Formula  Symmetry  Theory  B_0 [GPa]
NiSeO4  Cmcm  r2SCAN+U  83
Y8PtGa2  C2/m  r2SCAN meta-GGA  57
C8H8DyNO9  P-1  r2SCAN+rVV10  34
Ca3La3YS8  R-3m  r2SCAN+rVV10  63
Sr2BiFeO6  P21/c  r2SCAN+U  146
BaSr4Cu2N4  P4/ncc  r2SCAN meta-GGA  56
Y6MgZn5  Immm  r2SCAN meta-GGA  61
Zr2GaSi  P21/m  r2SCAN meta-GGA  134
SrFeF5  P21/c  r2SCAN+U  63
Ba2Zn4AlGe3  P-4m2  r2SCAN meta-GGA  60
C4H8Br2O2Zn  P21/c  r2SCAN+rVV10  14
SrCaCoF7  Pnma  r2SCAN+U  68